First-principles data

* magnesium cadmium zinc selenide MgCd3Zn2Se6 (Cm, No. 8): sX-LDA calculated direct gap Eg,dir 1.698 eV
* hexagonal diamond elemental silicon (P63/mmc, No. 194), strained +0.75% in shear between [0001] and [1-100]: mBJ calculated E_gap 1.11 eV; vs measured: unstrained Si (4H, P63/mmc): optical gap = 1.2 eV (single crystal)
* Ag2Ge3 (P63/mmc): GAM D(E) averaged from about 0.2 eV below to about 0.2 eV above EF 0.424 states/eV per atom
* ordered Cd0.5Hg0.5S0.5Se0.5 (Pmm2, No. 25): DFT (LDA) calculated E_gap 0.00 eV
* Pt-Ni-Ga compound Pt2NiGa (P4/mmm, No. 123): DFT (PBEsol) formation energy per atom -0.45 eV/atom
* Mg-Ti-Ag compound MgTiAg4 (Cmmm, No. 65), +1.5% uniaxial deformation along [100], cell otherwise fixed: DFT (r2SCAN) average nearest-neighbor distance 2.818 angstrom, shortest Ag–neighbor distance in the first coordination shell 2.812 angstrom, longest Ag–neighbour distance in the first coordination sphere 2.982 angstrom
* ordered AgBr0.5I0.5 (P4/mmm, No. 123), fixed Na2BrI cell: DFT (PBEsol) calculated E_gap 0.44 eV
* Cs2Rb2KCuP2 (R-3m, No. 166): MACE-MPA-0 (machine-learned potential) formation energy per atom -0.19 eV/atom